Relaxed structures from a DFT study of Cr on Ge's site at the 30° Shockley partial in Ge (Fd-3m)

They can include metastable forms and reference structures, such as a clean host or a free molecule. Learned potentials proposed many of the starting structures, and made any amorphous part.

The defect in the dipole's cell (CrGe575, net moment 3.9 μB), relaxed in r2SCAN:
576
Lattice="21.4749 -19.7064 0.976 20.3655 19.7064 -0.8394 0 0 16.0607" pbc="T T T"
Ge 12.51 9.43 -0.351
Ge 28.77 10.251 -0.276
Ge 17.221 6.149 -0.169
Ge 26.495 6.958 -0.189
Ge 19.52 9.42 -0.153
Ge 26.47 9.409 -0.197
Ge 14.847 10.25 -0.223
Ge 14.86 12.724 -0.203
Ge 21.944 2.859 -0.059
Ge 17.278 3.688 -0.1
Ge 24.248 3.682 -0.084
Ge 24.188 6.138 -0.139
Ge 19.544 6.96 -0.139
Ge 21.841 10.234 -0.148
Ge 21.847 12.695 -0.115
Ge 17.205 13.529 -0.125
Ge 24.164 13.513 -0.143
Ge 24.203 15.971 -0.072
Ge 17.268 15.995 -0.032
Ge 19.611 16.809 -0.02
Ge 15.198 0.406 0.069
Ge 22.047 0.402 0.057
Ge 26.894 -2.873 0.248
Ge 12.933 -0.428 0.152
Ge 12.969 -2.9 0.287
Ge 10.745 -6.302 0.464
Ge 31.608 -6.086 0.481
Ge 10.739 -3.895 0.46
Ge 8.408 -7.024 0.587
Ge 6.139 -2.895 0.703
Cr 33.898 -2.775 0.896
Ge 6.204 -0.409 0.879
Ge 3.948 0.429 0.982
Ge 41.289 -0.425 1.125
Ge 39.003 0.417 1.191
Ge 4.234 2.887 1.209
Ge 6.603 3.691 1.282
Ge 6.65 6.159 1.366
Ge 34.374 -0.437 1.539
Ge 34.571 3.766 1.522
Ge 34.587 6.205 1.556
Ge 9 6.95 1.573
Ge 11.348 10.305 1.617
Ge 11.433 2.813 1.749
Ge 32.271 2.985 1.737
Ge 13.709 6.141 1.737
Ge 29.96 7.007 1.68
Ge 29.943 9.447 1.7
Ge 9.599 -0.652 1.794
Ge 13.753 3.675 1.826
Ge 27.668 6.149 1.806
Ge 16.037 6.965 1.821
Ge 16.022 9.431 1.796
Ge 18.352 10.243 1.85
Ge 25.312 10.226 1.819
Ge 25.31 12.677 1.845
Ge 18.457 2.864 1.932
Ge 25.423 2.861 1.922
Ge 20.771 3.68 1.937
Ge 27.718 3.693 1.86
Ge 20.711 6.138 1.878
Ge 23.025 6.954 1.869
Ge 22.999 9.41 1.856
Ge 18.366 12.707 1.882
Ge 20.694 13.52 1.902
Ge 30.138 -0.408 2.01
Ge 25.561 0.404 2.01
Ge 20.749 15.981 1.983
Ge 23.072 16.807 1.959
Ge 16.286 -0.418 2.13
Ge 23.258 -0.418 2.053
Ge 11.748 0.386 2.132
Ge 18.586 0.408 2.086
Ge 18.765 -16.816 2.211
Ge 21.085 -15.986 2.183
Ge 21.069 -3.689 2.203
Ge 16.42 -2.876 2.223
Ge 23.382 -2.874 2.203
Ge 21.14 -13.526 2.258
Ge 16.528 -12.687 2.32
Ge 23.465 -12.709 2.267
Ge 16.526 -10.236 2.341
Ge 23.482 -10.246 2.297
Ge 18.838 -9.419 2.298
Ge 25.81 -9.433 2.338
Ge 18.813 -6.964 2.28
Ge 25.8 -6.967 2.314
Ge 14.171 -6.165 2.35
Ge 21.127 -6.147 2.265
Ge 14.127 -3.71 2.292
Ge 28.116 -3.683 2.292
Ge 30.464 -2.848 2.288
Ge 28.13 -6.15 2.384
Ge 9.58 -3.009 2.434
Ge 32.288 0.629 2.398
Ge 30.497 -10.268 2.496
Ge 11.895 -9.462 2.464
Ge 11.88 -7.022 2.484
Ge 32.845 -6.904 2.523
Ge 7.252 -6.218 2.613
Ge 35.185 -6.052 2.742
Ge 7.275 -3.779 2.657
Ge 35.297 -3.539 2.797
Ge 7.579 0.377 2.804
Ge 37.656 -2.876 2.998
Ge 2.833 -0.426 2.983
Ge 0.548 0.417 3.05
Ge 37.913 -0.417 3.214
Ge 7.801 2.826 3.271
Ge 35.679 0.491 3.37
Ge 35.72 2.947 3.501
Ge 10.177 6.087 3.616
Ge 33.432 7.011 3.582
Ge 10.172 3.589 3.682
Ge 31.105 3.878 3.704
Ge 31.095 6.286 3.7
Ge 12.509 6.952 3.713
Ge 12.511 9.442 3.656
Ge 28.787 10.235 3.738
Ge 17.214 6.143 3.845
Ge 26.507 6.963 3.822
Ge 26.476 9.416 3.816
Ge 14.844 10.269 3.782
Ge 14.853 12.753 3.789
Ge 14.947 2.856 3.877
Ge 28.878 2.877 3.863
Ge 17.27 3.681 3.917
Ge 24.257 3.68 3.927
Ge 24.2 6.137 3.873
Ge 19.538 6.958 3.876
Ge 19.52 9.419 3.859
Ge 21.841 10.235 3.866
Ge 21.855 12.696 3.897
Ge 17.206 13.528 3.893
Ge 24.175 13.514 3.87
Ge 24.225 15.974 3.938
Ge 28.927 0.403 3.981
Ge 21.952 2.862 3.954
Ge 17.304 15.988 4.014
Ge 19.629 16.811 4.022
Ge 19.796 -0.413 4.082
Ge 26.655 -0.419 4.067
Ge 15.073 0.403 4.117
Ge 22.096 0.405 4.057
Ge 22.221 -16.816 4.184
Ge 17.656 -15.956 4.248
Ge 24.56 -15.986 4.2
Ge 17.593 -3.694 4.23
Ge 24.57 -3.695 4.229
Ge 19.896 -2.87 4.199
Ge 12.765 -0.454 4.23
Ge 17.684 -13.506 4.31
Ge 24.623 -13.524 4.279
Ge 19.996 -12.692 4.276
Ge 26.962 -12.711 4.339
Ge 19.999 -10.235 4.303
Ge 22.318 -9.422 4.301
Ge 15.344 -6.972 4.345
Ge 22.295 -6.963 4.283
Ge 24.617 -6.153 4.305
Ge 17.65 -6.15 4.289
Ge 12.968 -2.902 4.308
Ge 26.892 -2.869 4.257
Ge 13.067 -10.264 4.441
Ge 26.99 -10.241 4.36
Ge 15.367 -9.423 4.358
Ge 29.344 -6.94 4.42
Ge 31.722 -3.581 4.417
Ge 29.329 -9.425 4.476
Ge 10.697 -6.174 4.488
Ge 31.683 -6.077 4.507
Ge 10.68 -3.71 4.492
Ge 8.404 -7.023 4.603
Ge 6.184 -2.925 4.709
Ge 6.402 -0.458 4.825
Ge 34.127 -2.845 4.854
Ge 4.1 0.408 4.947
Ge 32.319 0.643 4.96
Ge 41.244 -0.423 5.191
Ge 4.256 2.878 5.212
Ge 34.459 -0.412 5.3
Ge 38.963 0.426 5.275
Ge 6.617 3.681 5.277
Ge 6.659 6.152 5.37
Ge 34.584 3.8 5.517
Ge 32.293 2.995 5.622
Ge 34.591 6.23 5.574
Ge 9.003 6.944 5.583
Ge 11.346 10.281 5.64
Ge 29.955 7.012 5.747
Ge 29.942 9.45 5.742
Ge 11.402 2.795 5.779
Ge 13.735 3.658 5.844
Ge 13.697 6.131 5.754
Ge 27.663 6.152 5.827
Ge 16.029 6.96 5.831
Ge 16.018 9.43 5.801
Ge 25.31 10.222 5.834
Ge 30.267 -0.367 5.927
Ge 18.462 2.864 5.942
Ge 25.417 2.863 5.945
Ge 20.774 3.682 5.948
Ge 27.711 3.696 5.866
Ge 20.713 6.139 5.889
Ge 23.027 6.953 5.878
Ge 22.998 9.409 5.869
Ge 18.353 10.234 5.863
Ge 18.372 12.697 5.893
Ge 25.305 12.673 5.867
Ge 20.701 13.516 5.913
Ge 20.777 15.975 6.003
Ge 23.097 16.807 5.973
Ge 16.323 -0.42 6.094
Ge 23.231 -0.418 6.099
Ge 18.614 0.409 6.066
Ge 25.524 0.406 6.071
Ge 18.765 -16.808 6.243
Ge 21.087 -15.98 6.209
Ge 21.068 -3.689 6.218
Ge 16.422 -2.877 6.227
Ge 23.381 -2.874 6.216
Ge 21.14 -13.52 6.278
Ge 16.535 -12.678 6.331
Ge 23.465 -12.699 6.287
Ge 23.486 -10.237 6.313
Ge 18.84 -9.415 6.315
Ge 18.812 -6.961 6.301
Ge 25.811 -6.956 6.327
Ge 21.124 -6.146 6.283
Ge 14.131 -3.714 6.311
Ge 28.116 -3.66 6.303
Ge 30.456 -2.806 6.349
Ge 11.573 0.359 6.254
Ge 16.528 -10.229 6.357
Ge 25.816 -9.423 6.356
Ge 11.884 -7.027 6.447
Ge 14.176 -6.168 6.357
Ge 28.144 -6.132 6.396
Ge 30.495 -10.275 6.513
Ge 11.896 -9.465 6.453
Ge 32.837 -6.938 6.566
Ge 7.245 -6.224 6.635
Ge 9.547 -2.999 6.584
Ge 7.252 -3.787 6.707
Ge 35.183 -6.148 6.789
Ge 35.226 -3.678 6.905
Ge 2.908 -0.425 6.944
Ge 7.391 0.414 6.928
Ge 37.59 -2.882 6.988
Ge 0.623 0.419 7.027
Ge 9.529 -0.646 7.258
Ge 37.747 -0.412 7.258
Ge 7.764 2.847 7.305
Ge 35.442 0.452 7.398
Ge 35.659 2.918 7.504
Ge 10.166 6.087 7.636
Ge 33.431 7.018 7.603
Ge 10.153 3.593 7.704
Ge 31.16 3.702 7.708
Ge 31.139 6.163 7.711
Ge 12.504 6.942 7.732
Ge 12.51 9.426 7.677
Ge 26.495 6.958 7.839
Ge 26.471 9.409 7.832
Ge 14.85 10.237 7.802
Ge 28.771 10.25 7.754
Ge 14.874 12.708 7.823
Ge 29.075 0.442 7.949
Ge 14.962 2.856 7.888
Ge 28.871 2.89 7.875
Ge 17.278 3.688 7.927
Ge 24.246 3.683 7.943
Ge 17.221 6.148 7.855
Ge 24.188 6.138 7.89
Ge 19.544 6.959 7.89
Ge 19.521 9.419 7.876
Ge 21.842 10.232 7.882
Ge 21.848 12.692 7.916
Ge 17.214 13.517 7.903
Ge 24.165 13.511 7.889
Ge 21.942 2.861 7.97
Ge 17.277 15.98 8.002
Ge 24.209 15.969 7.966
Ge 19.619 16.807 8.018
Ge 19.745 -0.415 8.108
Ge 26.767 -0.412 8.054
Ge 15.199 0.406 8.098
Ge 22.045 0.404 8.083
Ge 22.241 -16.815 8.195
Ge 24.576 -15.988 8.206
Ge 17.581 -3.691 8.244
Ge 24.57 -3.688 8.242
Ge 19.883 -2.871 8.21
Ge 12.934 -0.429 8.181
Ge 17.616 -15.98 8.267
Ge 17.664 -13.521 8.328
Ge 24.63 -13.526 8.288
Ge 19.982 -12.703 8.293
Ge 26.969 -12.721 8.349
Ge 19.996 -10.243 8.318
Ge 22.316 -9.425 8.317
Ge 22.299 -6.964 8.296
Ge 17.638 -6.148 8.306
Ge 24.623 -6.149 8.317
Ge 12.969 -2.901 8.317
Ge 26.895 -2.866 8.272
Ge 26.99 -10.248 8.374
Ge 15.36 -9.427 8.376
Ge 15.332 -6.976 8.364
Ge 29.33 -6.945 8.439
Ge 13.049 -10.242 8.461
Ge 29.326 -9.43 8.492
Ge 10.746 -6.303 8.495
Ge 31.666 -6.089 8.536
Ge 10.74 -3.896 8.491
Ge 31.667 -3.591 8.461
Ge 8.409 -7.024 8.617
Ge 6.144 -2.896 8.738
Ge 34.038 -2.835 8.907
Ge 6.207 -0.41 8.912
Ge 3.951 0.428 9.016
Ge 41.294 -0.427 9.155
Ge 39.007 0.414 9.226
Ge 4.234 2.886 9.241
Ge 6.602 3.688 9.313
Ge 34.27 -0.394 9.413
Ge 6.648 6.155 9.397
Ge 34.565 3.763 9.554
Ge 34.584 6.203 9.589
Ge 8.996 6.941 9.604
Ge 29.958 7.009 9.714
Ge 29.942 9.448 9.733
Ge 11.344 10.269 9.657
Ge 9.601 -0.654 9.825
Ge 11.433 2.81 9.779
Ge 32.26 2.989 9.765
Ge 13.709 6.137 9.767
Ge 27.665 6.153 9.837
Ge 16.039 6.955 9.847
Ge 16.026 9.418 9.823
Ge 25.312 10.224 9.85
Ge 13.753 3.671 9.855
Ge 27.711 3.698 9.889
Ge 20.711 6.138 9.908
Ge 23.025 6.953 9.899
Ge 23 9.409 9.887
Ge 18.353 10.237 9.88
Ge 18.367 12.701 9.917
Ge 25.311 12.675 9.877
Ge 20.694 13.516 9.933
Ge 30.093 -0.396 10.044
Ge 25.549 0.408 10.038
Ge 18.457 2.865 9.961
Ge 25.417 2.865 9.952
Ge 20.771 3.68 9.967
Ge 20.744 15.977 10.023
Ge 23.069 16.805 9.994
Ge 23.248 -0.417 10.081
Ge 18.587 0.409 10.116
Ge 18.765 -16.819 10.245
Ge 21.086 -15.988 10.216
Ge 21.057 -3.69 10.226
Ge 23.366 -2.874 10.22
Ge 16.286 -0.418 10.16
Ge 11.749 0.384 10.162
Ge 21.139 -13.529 10.289
Ge 23.464 -12.71 10.298
Ge 23.481 -10.247 10.327
Ge 18.835 -9.421 10.328
Ge 18.81 -6.965 10.31
Ge 25.797 -6.969 10.343
Ge 21.122 -6.148 10.293
Ge 14.128 -3.71 10.323
Ge 28.078 -3.683 10.325
Ge 16.421 -2.875 10.253
Ge 16.525 -12.69 10.352
Ge 16.524 -10.239 10.372
Ge 25.809 -9.434 10.369
Ge 14.171 -6.165 10.381
Ge 28.125 -6.149 10.419
Ge 30.4 -2.828 10.394
Ge 32.245 0.632 10.408
Ge 30.491 -10.279 10.531
Ge 11.895 -9.46 10.499
Ge 11.88 -7.021 10.517
Ge 9.584 -3.01 10.466
Ge 32.836 -6.951 10.584
Ge 7.253 -6.22 10.644
Ge 7.28 -3.78 10.69
Ge 35.186 -6.168 10.796
Ge 7.58 0.375 10.835
Ge 35.223 -3.701 10.9
Ge 37.597 -2.905 10.995
Ge 2.83 -0.428 11.014
Ge 0.545 0.412 11.084
Ge 37.89 -0.446 11.226
Ge 7.801 2.823 11.302
Ge 35.629 0.381 11.353
Ge 35.696 2.87 11.508
Ge 10.174 6.079 11.647
Ge 33.43 7.003 11.617
Ge 10.172 3.583 11.712
Ge 31.101 3.873 11.738
Ge 31.093 6.282 11.733
Ge 12.508 6.936 11.746
Ge 12.509 9.419 11.696
Ge 26.476 9.416 11.848
Ge 14.848 10.229 11.816
Ge 28.787 10.235 11.77
Ge 14.865 12.696 11.839
Ge 14.948 2.856 11.909
Ge 28.867 2.885 11.894
Ge 17.271 3.68 11.948
Ge 17.214 6.142 11.877
Ge 24.199 6.138 11.905
Ge 19.538 6.957 11.907
Ge 26.506 6.964 11.855
Ge 19.52 9.418 11.892
Ge 21.841 10.234 11.897
Ge 21.855 12.695 11.929
Ge 17.2 13.516 11.927
Ge 24.175 13.512 11.9
Ge 28.901 0.415 12.022
Ge 21.951 2.862 11.985
Ge 24.256 3.68 11.96
Ge 17.238 15.979 12.046
Ge 24.226 15.973 11.969
Ge 19.585 16.803 12.045
Ge 19.795 -0.413 12.113
Ge 26.633 -0.417 12.096
Ge 15.074 0.403 12.149
Ge 22.095 0.405 12.09
Ge 22.218 -16.821 12.217
Ge 24.556 -15.99 12.232
Ge 24.531 -3.701 12.248
Ge 19.896 -2.87 12.229
Ge 17.631 -15.99 12.277
Ge 17.669 -13.531 12.34
Ge 24.618 -13.529 12.31
Ge 19.983 -12.707 12.305
Ge 19.99 -10.248 12.332
Ge 22.309 -9.431 12.33
Ge 22.286 -6.972 12.31
Ge 17.65 -6.151 12.319
Ge 24.606 -6.16 12.332
Ge 17.593 -3.695 12.261
Ge 12.971 -2.902 12.34
Ge 26.833 -2.871 12.273
Ge 12.766 -0.454 12.261
Ge 26.957 -12.718 12.37
Ge 26.983 -10.248 12.391
Ge 15.366 -9.425 12.389
Ge 15.344 -6.973 12.376
Ge 13.067 -10.27 12.474
Ge 29.321 -9.436 12.509
Ge 29.329 -6.953 12.453
Ge 10.698 -6.172 12.52
Ge 10.683 -3.71 12.525
Ge 31.67 -3.603 12.465
Ge 8.405 -7.023 12.635
Ge 31.666 -6.099 12.551
Ge 6.184 -2.926 12.74
Ge 34.068 -2.894 12.922
Ge 6.401 -0.459 12.856
Ge 4.098 0.405 12.977
Ge 32.31 0.607 12.978
Ge 41.223 -0.432 13.215
Ge 4.254 2.874 13.243
Ge 34.447 -0.46 13.338
Ge 38.933 0.4 13.303
Ge 6.614 3.676 13.307
Ge 6.654 6.145 13.401
Ge 34.584 3.754 13.539
Ge 32.287 2.966 13.647
Ge 34.591 6.196 13.6
Ge 8.998 6.934 13.613
Ge 11.336 10.264 13.671
Ge 11.402 2.794 13.81
Ge 13.698 6.127 13.789
Ge 29.956 7.01 13.779
Ge 16.02 9.423 13.844
Ge 29.942 9.449 13.774
Ge 30.244 -0.392 13.944
Ge 13.736 3.655 13.877
Ge 27.71 3.699 13.903
Ge 20.713 6.139 13.921
Ge 27.662 6.153 13.86
Ge 16.03 6.955 13.868
Ge 23.027 6.953 13.911
Ge 22.998 9.409 13.901
Ge 18.352 10.236 13.896
Ge 25.31 10.222 13.866
Ge 18.369 12.699 13.931
Ge 25.305 12.673 13.898
Ge 20.698 13.516 13.944
Ge 18.462 2.865 13.975
Ge 25.417 2.863 13.978
Ge 20.774 3.681 13.98
Ge 20.759 15.976 14.023
Ge 23.084 16.807 13.995
Ge 16.324 -0.42 14.126
Ge 23.229 -0.42 14.133
Ge 18.615 0.409 14.099
Ge 25.522 0.406 14.109
Ge 21.071 -15.992 14.238
Ge 18.748 -16.83 14.271
Ge 21.13 -13.532 14.307
Ge 23.455 -12.71 14.317
Ge 23.475 -10.248 14.342
Ge 18.836 -9.422 14.345
Ge 18.81 -6.966 14.331
Ge 21.122 -6.149 14.314
Ge 14.134 -3.713 14.344
Ge 21.064 -3.691 14.252
Ge 28.031 -3.682 14.3
Ge 16.426 -2.877 14.26
Ge 23.376 -2.876 14.251
Ge 30.334 -2.842 14.345
Ge 11.573 0.359 14.285
Ge 16.529 -12.691 14.36
Ge 16.525 -10.239 14.387
Ge 25.803 -9.436 14.385
Ge 25.793 -6.972 14.354
Ge 14.177 -6.168 14.388
Ge 28.118 -6.15 14.424
Ge 30.487 -10.289 14.545
Ge 11.896 -9.466 14.483
Ge 11.885 -7.028 14.478
Ge 32.823 -6.963 14.606
Ge 9.547 -2.999 14.614
Ge 7.245 -6.224 14.666
Ge 7.253 -3.787 14.737
Ge 35.172 -6.177 14.803
Ge 35.109 -3.733 15.004
Ge 37.504 -2.913 15.031
Ge 2.898 -0.425 14.971
Ge 7.391 0.414 14.958
Ge 0.609 0.413 15.052
Ge 9.528 -0.646 15.287
Ge 37.73 -0.441 15.292
Ge 7.764 2.847 15.336
Ge 35.424 0.399 15.475
Ge 35.65 2.882 15.538
Ge 33.435 7.008 15.627
Ge 10.153 3.594 15.735
Ge 31.167 3.69 15.739
Ge 10.166 6.088 15.667
Ge 31.143 6.155 15.739
Ge 12.503 6.945 15.764
Ge 14.963 2.856 15.921
Ge 28.876 2.882 15.905
Ge 29.093 0.435 15.986
Ge 19.747 -0.416 16.142
Ge 26.78 -0.417 16.085
Ge 22.233 -16.822 16.223
Ge 24.569 -15.995 16.235
Ge 19.888 -2.872 16.247
Ge 17.603 -15.993 16.295
Ge 24.622 -13.535 16.317
Ge 19.977 -12.709 16.323
Ge 19.993 -10.247 16.348
Ge 22.313 -9.428 16.347
Ge 22.298 -6.966 16.327
Ge 24.621 -6.152 16.349
Ge 17.639 -6.15 16.337
Ge 17.585 -3.692 16.278
Ge 24.569 -3.69 16.279
Ge 31.64 -3.612 16.314
Ge 17.658 -13.531 16.357
Ge 26.959 -12.733 16.379
Ge 26.976 -10.265 16.403
Ge 15.361 -9.43 16.405
Ge 15.333 -6.977 16.394
Ge 13.051 -10.25 16.487
Ge 29.307 -9.452 16.52
Ge 29.304 -6.979 16.462
